Computed values

WSnTe<sub>4</sub> (P-6m2, no. 187) by rev-vdW-DF2 => electronic density of states near the Fermi level (within about 0.2 eV) 0.390 states/eV per atom
AuCoAs<sub>2</sub> (P-3m1, no. 164), (10-10) in-plane biaxial strain of +3% by PBE => electronic density of states near the Fermi level (within about 0.2 eV) 0.771 states/eV per atom, ⟨v<sub>F</sub>⟩ 3.615 10⁵ m/s, strain energy per atom 12.49 meV atom⁻¹, average in-plane normal stress (+ tensile, − compressive) 3.848 GPa
TaNbAsP (Imm2, no. 44), (010) in-plane biaxial strain of +3% by PBEsol (remark: doubtful) => electronic density of states near the Fermi level (within about 0.2 eV) 0.150 states/eV per atom
Ta<sub>5</sub>NbN<sub>3</sub> (Cm, no. 8), (001) in-plane biaxial strain of +1% by PBE => electronic density of states near the Fermi level (within about 0.2 eV) 0.370 states/eV per atom, strain energy per atom 3.361 meV atom⁻¹, average in-plane normal stress (+ tensile, − compressive) 4.262 GPa